Calculated properties

At the HSE06 hybrid DFT level, Bi$_{Pd}^{×}$ (site 2 of 5) in BiPd$_{14}$Zr [P4/mmm, no. 123] (supercell size: 32 atoms, reference: pure elements) (remark: doubtful: it includes the strain energy of another functional's geometry) shows a defect formation energy of -1.51 eV. At the DFT-LDA level, C$_{i}^{×}$ in GaIr$_{2}$SnSr [P4/nmm, no. 129] (supercell size: 30 atoms, reference: pure elements) (remark: doubtful: it includes the strain energy of another functional's geometry) shows a defect formation energy of 1.82 eV.